Relaxed structures from a DFT study of these cases:
- the reaction Al(N2H4)* + N2H4(g) → Al(N2H4)2* at a top Al atom (originally bonded to 3 F and 3 O) on fluorinated α-Al2O3(0001), with 10.2 F per nm²
- the reaction Al(N2H4)2* + 3 F* → Al vacancy + AlF3(N2H4)2(g) at a top Al atom (originally bonded to 3 F and 3 O) on fluorinated α-Al2O3(0001), with 10.2 F per nm²
- the reaction Al* + 3 F* → Al vacancy + AlF3(g) at a top Al atom (originally bonded to 3 F and 3 O) on fluorinated α-Al2O3(0001), with 10.2 F per nm²
- the reaction Al* + 3 F* + 2 N2H4(g) → Al vacancy + AlF3(N2H4)2(g) at a top Al atom (originally bonded to 3 F and 3 O) on fluorinated α-Al2O3(0001), with 10.2 F per nm²
- a top Al atom (originally bonded to 3 F and 3 O) carrying 1 N2H4 on fluorinated α-Al2O3(0001), with 10.2 F per nm²
- a top Al atom (originally bonded to 3 F and 3 O) carrying 2 N2H4 on fluorinated α-Al2O3(0001), with 10.2 F per nm²

They can include metastable forms and reference structures, such as a clean host or a free molecule. Learned potentials proposed many of the starting structures, and made any amorphous part.

A slab (Al56F28H8N4O70), relaxed in r2SCAN+rVV10 with the first 42 atoms held:
166
Lattice="12.5758 0 0 -6.2879 10.891 0 0 0 30" pbc="T T F"
F 8.126 1.446 6.001
F 3.639 3.002 6.001
F -0.848 4.56 6
F 7.23 6.113 6.001
F 2.74 7.672 6
F -1.755 9.225 6
F 6.331 10.783 6
Al 0.031 0.167 7.603
Al 8.114 1.724 7.604
Al 3.624 3.28 7.603
Al -0.867 4.836 7.604
Al 7.217 6.391 7.604
Al 2.726 7.947 7.604
Al -1.766 9.503 7.603
F 8.436 0.029 8.319
F 3.944 1.584 8.319
F -0.547 3.14 8.318
F 7.538 4.697 8.318
F 3.046 6.253 8.318
F -1.445 7.808 8.318
F 6.639 9.364 8.318
O 11.106 0.622 8.385
O 1.325 1.072 8.357
O 6.614 2.178 8.385
O 9.409 2.628 8.357
O 2.123 3.734 8.385
O 4.918 4.184 8.357
O -2.368 5.29 8.385
O 0.427 5.74 8.357
O 5.716 6.846 8.385
O -4.065 7.295 8.357
O 1.225 8.402 8.385
O 4.02 8.852 8.357
O -3.267 9.957 8.384
O -0.472 10.407 8.357
Al 5.508 1.033 9.221
Al 1.017 2.589 9.221
Al 9.102 4.145 9.221
Al 4.61 5.701 9.221
Al 0.118 7.257 9.221
Al -4.372 8.813 9.221
Al 3.712 10.369 9.221
Al 2.66 0.468 9.543
Al 10.747 2.024 9.543
Al 6.257 3.584 9.539
Al 1.767 5.14 9.542
Al -2.728 6.692 9.543
Al 5.355 8.249 9.547
Al 0.866 9.805 9.542
O 4.288 0.106 10.46
O 6.815 0.525 10.485
O 9.608 0.902 10.473
O -0.203 1.665 10.47
O 2.319 2.084 10.484
O 5.122 2.456 10.457
O 7.885 3.225 10.466
O 10.409 3.638 10.489
O 0.631 4.012 10.467
O 3.39 4.782 10.46
O 5.919 5.195 10.486
O 8.713 5.567 10.473
O -1.098 6.329 10.471
O 1.425 6.752 10.493
O 4.22 7.126 10.474
O 6.982 7.888 10.475
O -3.068 8.299 10.484
O -0.269 8.675 10.464
O 2.487 9.45 10.467
O 5.017 9.864 10.486
O -4.766 10.231 10.47
Al 0.011 0.006 11.3
Al 8.095 1.57 11.298
Al 3.614 3.126 11.274
Al -0.876 4.676 11.287
Al 7.197 6.232 11.306
Al 2.709 7.799 11.31
Al -1.782 9.339 11.281
Al 5.375 1.023 11.818
Al 0.895 2.579 11.819
Al 8.969 4.142 11.819
Al 4.476 5.708 11.828
Al 0.002 7.253 11.821
Al -4.525 8.805 11.83
Al 3.572 10.37 11.821
O 11.149 0.516 12.636
O 1.102 0.917 12.647
O 3.853 1.69 12.607
O 6.67 2.069 12.605
O 2.174 3.635 12.628
O 4.693 4.052 12.627
O -2.318 5.179 12.638
O 5.768 6.728 12.642
O -1.517 7.91 12.649
O 1.273 8.289 12.648
O 3.787 8.735 12.64
O -3.224 9.836 12.619
O -0.69 10.255 12.628
O 8.347 0.142 12.668
O 9.192 2.49 12.653
O -0.617 3.249 12.65
O 7.459 4.804 12.663
O 0.215 5.597 12.665
O 2.968 6.36 12.658
O 8.288 7.149 12.659
O 6.543 9.461 12.679
Al 2.76 0.557 13.575
Al 10.815 2.124 13.566
Al 6.303 3.661 13.553
Al 1.872 5.233 13.604
Al -2.66 6.797 13.562
Al 5.379 8.327 13.647
Al 0.909 9.92 13.598
Al 12.465 0.003 13.889
Al 7.928 1.542 13.897
Al 3.483 3.089 13.851
Al -0.987 4.676 13.872
Al 7.04 6.226 13.906
Al 2.612 7.785 13.912
Al -1.906 9.349 13.865
O 2.363 1.962 14.691
F 5.045 2.578 14.665
O 7.685 3.081 14.74
O 10.492 3.537 14.743
F 4.168 7.364 14.72
O -2.995 8.195 14.734
O -2.183 10.846 14.723
O 6.804 0.452 14.771
F 9.526 1.025 14.815
O -0.421 1.523 14.768
F 0.565 4.123 14.814
O 3.196 4.567 14.812
O 6.001 5.043 14.778
F 8.648 5.687 14.828
O -1.319 6.175 14.777
O 1.494 6.629 14.762
O 6.782 7.744 14.787
F -0.338 8.783 14.787
O 2.24 9.308 14.778
O 5.064 9.794 14.78
F -4.84 10.343 14.831
Al 8.98 4.005 15.44
Al 0.892 2.421 15.487
Al -0.02 7.099 15.466
Al -4.497 8.662 15.5
Al 3.538 10.222 15.495
Al 5.276 0.826 15.811
Al 4.575 5.054 15.792
H 6.867 2.974 16.599
F 3.951 1.187 16.903
N 6.041 2.505 16.961
F 0.928 2.71 17.102
N 5 3.522 17.13
F 8.771 4.105 17.074
F 4.341 6.091 17.061
F -0.09 7.51 17.068
F -4.445 8.878 17.125
H -0.48 9.492 17.134
H 0.789 10.499 17.135
F 3.289 10.513 17.1
N -0.226 10.478 17.235
H 4.156 2.947 17.28
H 6.247 2.11 17.883
H 5.178 4.039 17.99
N 5.759 0.052 18.574
H 4.751 0.176 18.592
H -0.281 10.213 19.234

A slab (Al56F28H8N4O70), relaxed in r2SCAN+rVV10 with the first 42 atoms held:
166
Lattice="12.5758 0 0 -6.2879 10.891 0 0 0 30" pbc="T T F"
F 8.126 1.446 6.001
F 3.639 3.002 6.001
F -0.848 4.56 6
F 7.23 6.113 6.001
F 2.74 7.672 6
F -1.755 9.225 6
F 6.331 10.783 6
Al 0.031 0.167 7.603
Al 8.114 1.724 7.604
Al 3.624 3.28 7.603
Al -0.867 4.836 7.604
Al 7.217 6.391 7.604
Al 2.726 7.947 7.604
Al -1.766 9.503 7.603
F 8.436 0.029 8.319
F 3.944 1.584 8.319
F -0.547 3.14 8.318
F 7.538 4.697 8.318
F 3.046 6.253 8.318
F -1.445 7.808 8.318
F 6.639 9.364 8.318
O 11.106 0.622 8.385
O 1.325 1.072 8.357
O 6.614 2.178 8.385
O 9.409 2.628 8.357
O 2.123 3.734 8.385
O 4.918 4.184 8.357
O -2.368 5.29 8.385
O 0.427 5.74 8.357
O 5.716 6.846 8.385
O -4.065 7.295 8.357
O 1.225 8.402 8.385
O 4.02 8.852 8.357
O -3.267 9.957 8.384
O -0.472 10.407 8.357
Al 5.508 1.033 9.221
Al 1.017 2.589 9.221
Al 9.102 4.145 9.221
Al 4.61 5.701 9.221
Al 0.118 7.257 9.221
Al -4.372 8.813 9.221
Al 3.712 10.369 9.221
Al 2.662 0.468 9.543
Al 10.746 2.024 9.542
Al 6.258 3.584 9.538
Al 1.766 5.141 9.541
Al -2.728 6.693 9.544
Al 5.355 8.249 9.547
Al 0.867 9.804 9.543
O 4.289 0.104 10.464
O 6.813 0.523 10.486
O 9.607 0.902 10.471
O -0.203 1.667 10.469
O 2.319 2.086 10.485
O 5.122 2.455 10.456
O 7.885 3.224 10.465
O 10.409 3.638 10.489
O 0.63 4.012 10.469
O 3.387 4.783 10.457
O 5.919 5.196 10.484
O 8.712 5.567 10.473
O -1.098 6.33 10.47
O 1.425 6.752 10.494
O 4.22 7.125 10.474
O 6.983 7.888 10.473
O -3.069 8.3 10.486
O -0.268 8.675 10.465
O 2.488 9.45 10.466
O 5.018 9.864 10.483
O -4.764 10.233 10.47
Al 0.01 0.006 11.293
Al 8.094 1.568 11.296
Al 3.617 3.128 11.268
Al -0.878 4.678 11.289
Al 7.198 6.232 11.305
Al 2.709 7.8 11.316
Al -1.78 9.336 11.288
Al 5.378 1.017 11.821
Al 0.89 2.584 11.817
Al 8.965 4.141 11.817
Al 4.477 5.714 11.824
Al 0.006 7.253 11.827
Al -4.522 8.804 11.827
Al 3.569 10.367 11.821
O 11.148 0.519 12.626
O 1.102 0.924 12.648
O 3.853 1.689 12.608
O 6.67 2.069 12.601
O 2.165 3.633 12.642
O 4.685 4.058 12.613
O -2.321 5.177 12.633
O 5.772 6.731 12.643
O -1.517 7.912 12.644
O 3.79 8.732 12.636
O -3.22 9.836 12.625
O -0.692 10.253 12.642
O 8.345 0.138 12.665
O 9.186 2.491 12.654
O -0.621 3.249 12.66
O 7.457 4.8 12.663
O 0.215 5.591 12.663
O 2.973 6.359 12.658
O 8.289 7.148 12.661
O 1.278 8.289 12.651
O 6.546 9.46 12.673
Al 6.291 3.657 13.546
Al 2.76 0.553 13.56
Al 10.799 2.123 13.565
Al 1.874 5.245 13.603
Al -2.653 6.798 13.56
Al 5.376 8.326 13.646
Al 0.92 9.908 13.62
Al 3.49 3.091 13.844
Al 12.455 0.001 13.874
Al 7.925 1.53 13.891
Al -0.998 4.683 13.873
Al 7.044 6.226 13.906
Al 2.615 7.785 13.925
Al -1.892 9.343 13.879
F 5.047 2.633 14.644
O 2.373 1.955 14.708
O 7.681 3.068 14.749
O 10.481 3.54 14.749
F 4.175 7.359 14.725
O -2.998 8.193 14.729
O -2.2 10.845 14.748
O 6.809 0.441 14.761
F 9.525 1.023 14.807
O -0.436 1.521 14.761
O 3.192 4.555 14.825
O 6.006 5.044 14.771
F 8.643 5.683 14.83
O -1.32 6.185 14.761
O 1.489 6.63 14.753
O 6.787 7.741 14.801
F -0.335 8.763 14.802
O 2.263 9.31 14.784
O 5.072 9.789 14.762
F -4.838 10.358 14.802
F 0.544 4.121 14.853
Al 0.867 2.433 15.44
Al 8.971 4.007 15.453
Al -0.018 7.088 15.511
Al -4.493 8.677 15.475
Al 3.557 10.219 15.518
Al 4.589 5.001 15.793
Al 5.342 0.627 15.885
H 6.821 2.684 16.254
H 2.979 1.601 16.794
N 6.07 2.343 16.868
H 3.198 0.017 17.087
N 3.665 0.927 17.123
F 1.079 2.544 17.076
F 8.725 4.121 17.081
F 4.409 6 17.096
F -0.064 7.201 17.141
F -4.366 9.101 17.067
F -0.458 10.432 17.086
F 3.539 10.552 17.123
N 5.231 3.509 17.161
H 6.494 2.035 17.741
H 4.501 3.127 17.781
H 5.778 4.13 17.763
N 3.98 1.275 18.49
H 4.66 0.578 18.787
H 3.149 1.153 19.061

A slab (Al56F28H8N4O70), relaxed in r2SCAN+rVV10 with the first 42 atoms held:
166
Lattice="12.5758 0 0 -6.2879 10.891 0 0 0 30" pbc="T T F"
F 8.126 1.446 6.001
F 3.639 3.002 6.001
F -0.848 4.56 6
F 7.23 6.113 6.001
F 2.74 7.672 6
F -1.755 9.225 6
F 6.331 10.783 6
Al 0.031 0.167 7.603
Al 8.114 1.724 7.604
Al 3.624 3.28 7.603
Al -0.867 4.836 7.604
Al 7.217 6.391 7.604
Al 2.726 7.947 7.604
Al -1.766 9.503 7.603
F 8.436 0.029 8.319
F 3.944 1.584 8.319
F -0.547 3.14 8.318
F 7.538 4.697 8.318
F 3.046 6.253 8.318
F -1.445 7.808 8.318
F 6.639 9.364 8.318
O 11.106 0.622 8.385
O 1.325 1.072 8.357
O 6.614 2.178 8.385
O 9.409 2.628 8.357
O 2.123 3.734 8.385
O 4.918 4.184 8.357
O -2.368 5.29 8.385
O 0.427 5.74 8.357
O 5.716 6.846 8.385
O -4.065 7.295 8.357
O 1.225 8.402 8.385
O 4.02 8.852 8.357
O -3.267 9.957 8.384
O -0.472 10.407 8.357
Al 5.508 1.033 9.221
Al 1.017 2.589 9.221
Al 9.102 4.145 9.221
Al 4.61 5.701 9.221
Al 0.118 7.257 9.221
Al -4.372 8.813 9.221
Al 3.712 10.369 9.221
Al 2.665 0.471 9.543
Al 10.744 2.024 9.544
Al 6.255 3.58 9.544
Al 1.765 5.137 9.54
Al -2.727 6.693 9.542
Al 5.358 8.25 9.542
Al 0.866 9.807 9.543
O 4.288 0.109 10.465
O 6.815 0.525 10.487
O 9.607 0.899 10.473
O -0.203 1.665 10.47
O 2.32 2.083 10.487
O 5.119 2.456 10.464
O 7.881 3.223 10.47
O 10.406 3.634 10.487
O 0.627 4.01 10.466
O 3.388 4.783 10.461
O 5.917 5.199 10.486
O 8.712 5.567 10.47
O -1.101 6.329 10.466
O 1.424 6.748 10.488
O 4.221 7.127 10.468
O 6.985 7.889 10.471
O -3.069 8.304 10.487
O -0.269 8.675 10.461
O 2.494 9.446 10.469
O 5.018 9.861 10.489
O -4.762 10.235 10.467
Al 0.016 0.01 11.292
Al 8.093 1.566 11.31
Al 3.611 3.126 11.294
Al -0.885 4.673 11.287
Al 7.202 6.231 11.298
Al 2.707 7.792 11.295
Al -1.777 9.345 11.291
Al 5.375 1.026 11.833
Al 0.892 2.581 11.821
Al 8.954 4.136 11.825
Al 4.481 5.706 11.812
Al -0.008 7.254 11.816
Al -4.5 8.811 11.818
Al 3.57 10.367 11.823
O 11.15 0.512 12.63
O 3.864 1.703 12.638
O 6.659 2.07 12.625
O 2.168 3.626 12.633
O 4.687 4.064 12.625
O -2.327 5.176 12.629
O 0.204 5.591 12.648
O 2.974 6.369 12.648
O 5.764 6.748 12.637
O -1.525 7.912 12.633
O 1.279 8.292 12.622
O -3.217 9.846 12.628
O -0.694 10.252 12.634
O 8.349 0.133 12.665
O 1.106 0.929 12.657
O 9.179 2.485 12.655
O -0.625 3.246 12.655
O 7.449 4.803 12.668
O 8.289 7.15 12.656
O 3.802 8.711 12.658
O 6.564 9.474 12.655
Al 2.776 0.569 13.591
Al 10.794 2.122 13.565
Al 6.274 3.666 13.605
Al 1.841 5.239 13.561
Al -2.647 6.797 13.559
Al 5.427 8.355 13.578
Al 0.914 9.902 13.606
Al 12.464 0.012 13.879
Al 7.901 1.53 13.914
Al 3.505 3.116 13.893
Al -1.011 4.673 13.877
Al 7.07 6.231 13.89
Al 2.575 7.782 13.886
Al -1.897 9.347 13.884
O 2.372 1.979 14.73
F 5.044 2.702 14.747
O 10.467 3.532 14.737
O 5.967 5.112 14.748
O 1.47 6.635 14.723
O -3.007 8.189 14.723
F -0.325 8.727 14.745
O 5.07 9.761 14.743
O 6.824 0.39 14.761
F 9.521 1.015 14.814
O -0.442 1.518 14.765
O 7.665 3.08 14.761
F 0.531 4.117 14.844
O 3.151 4.637 14.755
F 8.631 5.675 14.848
O -1.328 6.18 14.753
F 4.139 7.229 14.837
O 6.775 7.752 14.779
O 2.276 9.285 14.771
F -4.842 10.358 14.807
O -2.194 10.844 14.761
Al 0.858 2.433 15.469
Al 8.966 3.99 15.476
Al 4.45 5.53 15.503
Al -0.029 7.079 15.516
Al -4.496 8.673 15.482
Al 3.557 10.215 15.493
Al 5.389 0.49 15.964
H 6.773 2.584 16.418
H 3.124 1.603 16.838
F -0.555 10.045 16.935
N 6.327 1.912 17.041
F 1.011 2.532 17.103
F 8.849 4.045 17.114
F 4.458 5.648 17.135
F -0.025 7.112 17.145
F -4.411 9.062 17.079
F 3.5 10.487 17.11
H 3.24 0.022 17.219
N 3.763 0.902 17.204
H 7.642 0.485 17.593
H 5.644 2.403 17.623
N 7.286 1.354 17.974
H 8.056 2.009 18.072
N 4.119 1.322 18.537
H 4.788 0.642 18.887
H 3.295 1.294 19.129

A slab (Al56F28H8N4O70), relaxed in r2SCAN+rVV10 with the first 42 atoms held:
166
Lattice="12.5758 0 0 -6.2879 10.891 0 0 0 30" pbc="T T F"
F 8.126 1.446 6.001
F 3.639 3.002 6.001
F -0.848 4.56 6
F 7.23 6.113 6.001
F 2.74 7.672 6
F -1.755 9.225 6
F 6.331 10.783 6
Al 0.031 0.167 7.603
Al 8.114 1.724 7.604
Al 3.624 3.28 7.603
Al -0.867 4.836 7.604
Al 7.217 6.391 7.604
Al 2.726 7.947 7.604
Al -1.766 9.503 7.603
F 8.436 0.029 8.319
F 3.944 1.584 8.319
F -0.547 3.14 8.318
F 7.538 4.697 8.318
F 3.046 6.253 8.318
F -1.445 7.808 8.318
F 6.639 9.364 8.318
O 11.106 0.622 8.385
O 1.325 1.072 8.357
O 6.614 2.178 8.385
O 9.409 2.628 8.357
O 2.123 3.734 8.385
O 4.918 4.184 8.357
O -2.368 5.29 8.385
O 0.427 5.74 8.357
O 5.716 6.846 8.385
O -4.065 7.295 8.357
O 1.225 8.402 8.385
O 4.02 8.852 8.357
O -3.267 9.957 8.384
O -0.472 10.407 8.357
Al 5.508 1.033 9.221
Al 1.017 2.589 9.221
Al 9.102 4.145 9.221
Al 4.61 5.701 9.221
Al 0.118 7.257 9.221
Al -4.372 8.813 9.221
Al 3.712 10.369 9.221
Al 2.661 0.468 9.544
Al 10.747 2.024 9.544
Al 6.257 3.583 9.538
Al 1.767 5.14 9.541
Al -2.728 6.693 9.543
Al 5.356 8.249 9.547
Al 0.866 9.806 9.542
O 4.288 0.106 10.462
O 6.815 0.525 10.486
O 9.608 0.902 10.473
O -0.203 1.665 10.471
O 2.319 2.083 10.484
O 5.122 2.455 10.459
O 7.885 3.224 10.467
O 10.409 3.638 10.488
O 0.631 4.012 10.466
O 3.39 4.782 10.459
O 5.919 5.195 10.484
O 8.713 5.567 10.472
O -1.098 6.33 10.47
O 1.424 6.752 10.491
O 4.22 7.126 10.472
O 6.982 7.889 10.473
O -3.068 8.3 10.485
O -0.269 8.676 10.464
O 2.488 9.451 10.467
O 5.017 9.865 10.486
O -4.766 10.231 10.471
Al 0.011 0.006 11.302
Al 8.095 1.571 11.298
Al 3.614 3.126 11.276
Al -0.875 4.676 11.286
Al 7.197 6.232 11.303
Al 2.709 7.799 11.308
Al -1.782 9.339 11.284
Al 5.374 1.022 11.82
Al 0.896 2.578 11.82
Al 8.97 4.142 11.818
Al 4.476 5.709 11.824
Al 0.002 7.254 11.82
Al -4.524 8.806 11.831
Al 3.571 10.37 11.821
O 11.149 0.515 12.637
O 3.854 1.688 12.612
O 6.67 2.069 12.608
O -0.617 3.249 12.649
O 2.175 3.633 12.627
O 4.693 4.053 12.624
O -2.318 5.179 12.637
O 5.769 6.728 12.637
O -1.517 7.911 12.648
O 1.274 8.29 12.646
O 3.788 8.735 12.64
O -3.223 9.838 12.624
O -0.69 10.257 12.633
O 8.346 0.142 12.671
O 1.102 0.917 12.65
O 9.192 2.49 12.655
O 7.459 4.803 12.661
O 0.215 5.596 12.66
O 2.969 6.36 12.652
O 8.289 7.149 12.657
O 6.542 9.462 12.679
Al 6.298 3.663 13.547
Al 2.761 0.556 13.584
Al 10.816 2.123 13.567
Al 1.873 5.233 13.598
Al -2.659 6.797 13.562
Al 5.38 8.327 13.645
Al 0.908 9.919 13.602
Al 12.465 0.002 13.892
Al 7.928 1.542 13.897
Al 3.486 3.089 13.855
Al -0.984 4.676 13.869
Al 7.042 6.227 13.9
Al 2.612 7.785 13.908
Al -1.908 9.348 13.871
O 2.366 1.963 14.697
F 5.053 2.587 14.663
O 7.693 3.088 14.74
O 10.496 3.537 14.742
F 4.169 7.355 14.715
O -2.999 8.192 14.735
O -2.183 10.842 14.739
O 6.807 0.454 14.783
F 9.528 1.028 14.812
O -0.419 1.523 14.77
F 0.567 4.123 14.809
O 3.196 4.572 14.805
O 6.002 5.047 14.775
F 8.649 5.689 14.825
O -1.318 6.174 14.775
O 1.496 6.628 14.752
O 6.779 7.742 14.78
F -0.336 8.779 14.779
O 2.241 9.305 14.778
O 5.061 9.793 14.782
F -4.838 10.341 14.83
Al 8.992 4.013 15.442
Al 0.892 2.424 15.488
Al -0.015 7.094 15.463
Al -4.501 8.655 15.503
Al 3.534 10.223 15.498
Al 5.282 0.795 15.837
Al 4.566 5.087 15.777
H 6.806 3.019 16.365
F 3.979 1.22 16.922
N 6.074 2.574 16.919
H -0.243 9.473 17.042
F 0.929 2.728 17.1
N 5.01 3.559 17.116
F 8.782 4.113 17.075
F 4.335 6.117 17.052
F -0.054 7.515 17.058
F -4.488 8.86 17.127
F 3.269 10.541 17.097
H 4.182 2.969 17.285
N -0.192 10.472 17.253
H 0.811 10.665 17.25
H 6.467 2.355 17.831
H 5.197 4.093 17.963
H 4.86 0.432 18.569
N -0.726 10.592 18.599
H 0.021 10.833 19.237

A slab (Al56F28H8N4O70), relaxed in r2SCAN+rVV10 with the first 42 atoms held:
166
Lattice="12.5758 0 0 -6.2879 10.891 0 0 0 30" pbc="T T F"
F 8.126 1.446 6.001
F 3.639 3.002 6.001
F -0.848 4.56 6
F 7.23 6.113 6.001
F 2.74 7.672 6
F -1.755 9.225 6
F 6.331 10.783 6
Al 0.031 0.167 7.603
Al 8.114 1.724 7.604
Al 3.624 3.28 7.603
Al -0.867 4.836 7.604
Al 7.217 6.391 7.604
Al 2.726 7.947 7.604
Al -1.766 9.503 7.603
F 8.436 0.029 8.319
F 3.944 1.584 8.319
F -0.547 3.14 8.318
F 7.538 4.697 8.318
F 3.046 6.253 8.318
F -1.445 7.808 8.318
F 6.639 9.364 8.318
O 11.106 0.622 8.385
O 1.325 1.072 8.357
O 6.614 2.178 8.385
O 9.409 2.628 8.357
O 2.123 3.734 8.385
O 4.918 4.184 8.357
O -2.368 5.29 8.385
O 0.427 5.74 8.357
O 5.716 6.846 8.385
O -4.065 7.295 8.357
O 1.225 8.402 8.385
O 4.02 8.852 8.357
O -3.267 9.957 8.384
O -0.472 10.407 8.357
Al 5.508 1.033 9.221
Al 1.017 2.589 9.221
Al 9.102 4.145 9.221
Al 4.61 5.701 9.221
Al 0.118 7.257 9.221
Al -4.372 8.813 9.221
Al 3.712 10.369 9.221
Al 2.671 0.478 9.543
Al 10.749 2.03 9.536
Al 1.768 5.133 9.547
Al -2.73 6.693 9.536
Al 5.359 8.247 9.538
Al 0.868 9.808 9.539
Al 6.25 3.581 9.55
O 4.301 0.104 10.472
O 6.818 0.52 10.499
O 9.617 0.906 10.473
O -0.204 1.671 10.461
O 2.326 2.084 10.491
O 5.128 2.451 10.482
O 7.878 3.225 10.465
O 10.408 3.64 10.48
O 0.625 4.011 10.477
O 3.385 4.777 10.469
O 5.913 5.199 10.476
O 8.709 5.572 10.47
O -1.108 6.338 10.461
O 1.421 6.749 10.479
O 4.22 7.125 10.465
O 6.985 7.894 10.462
O -3.065 8.304 10.484
O -0.27 8.685 10.47
O 2.499 9.444 10.464
O 5.022 9.866 10.487
O -4.751 10.239 10.468
Al 0.031 0.022 11.28
Al 8.09 1.574 11.309
Al 3.611 3.121 11.34
Al -0.894 4.682 11.287
Al 7.183 6.232 11.296
Al 2.711 7.776 11.285
Al -1.783 9.346 11.283
Al 0.897 2.605 11.835
Al 8.936 4.176 11.816
Al 4.467 5.686 11.829
Al -0.011 7.239 11.807
Al -4.494 8.804 11.809
Al 3.602 10.358 11.795
Al 5.393 1.05 11.856
O 8.406 0.154 12.642
O 11.192 0.51 12.623
O 1.08 0.956 12.646
O 9.182 2.53 12.624
O 4.697 4.055 12.633
O 7.427 4.805 12.649
O -2.315 5.155 12.643
O 0.199 5.597 12.619
O 5.761 6.748 12.621
O 8.295 7.159 12.633
O 1.277 8.29 12.597
O 3.807 8.712 12.646
O 6.576 9.48 12.636
O -3.188 9.84 12.617
O 3.874 1.664 12.655
O 6.708 2.041 12.678
O -0.642 3.221 12.671
O 2.186 3.597 12.664
O 2.955 6.354 12.659
O -1.509 7.908 12.66
O -0.667 10.273 12.709
Al 10.737 2.083 13.449
Al 2.696 0.542 13.546
Al 0.982 9.902 13.487
Al 1.812 5.186 13.647
Al -2.678 6.773 13.594
Al 5.438 8.35 13.563
Al 6.276 3.659 13.659
Al -0.954 4.674 13.873
Al 7.081 6.241 13.879
Al 2.588 7.764 13.865
Al -1.868 9.307 13.875
Al 6.22 10.885 13.884
Al 8.081 1.62 13.95
Al 3.519 3.081 13.973
F 7.022 0.39 14.707
F 5.095 2.734 14.736
F 0.558 4.282 14.747
F 8.664 5.687 14.699
O 1.477 6.68 14.736
O 6.783 7.781 14.736
O -3.007 8.222 14.734
O 2.237 9.297 14.703
O 5.075 9.763 14.729
F -2.229 10.777 14.733
O 9.702 1.126 14.816
O 2.491 1.88 14.767
O 7.686 3.128 14.805
O 10.494 3.525 14.818
O 3.182 4.645 14.784
O 5.99 5.148 14.767
O -1.333 6.182 14.761
F 4.146 7.255 14.812
F -0.363 8.798 14.885
O -4.821 10.521 14.869
O -0.354 1.533 14.98
Al 3.512 10.288 15.33
Al -4.526 8.79 15.412
Al 4.47 5.552 15.51
Al -0.033 7.094 15.48
Al 8.898 4.018 15.68
Al 1.273 1.273 15.854
Al 10.966 2.261 16.112
H -1.017 4.732 16.799
H 5.933 10.266 16.793
F 9.408 2.618 16.875
F 9.033 5.021 17.014
F 3.525 10.232 17.007
H 0.261 3.732 17.109
F 4.443 5.83 17.129
F -0.084 7.03 17.129
F -4.582 8.959 17.072
N 0.097 0.18 17.231
F 1.478 2.307 17.186
N -0.757 3.814 17.165
N 11.603 1.081 17.632
H 10.837 0.529 18.021
H -5.709 10.704 18.049
H -0.623 1.739 18.341
N -1.099 3.738 18.572
H -2.097 3.938 18.615
H -0.63 4.505 19.046
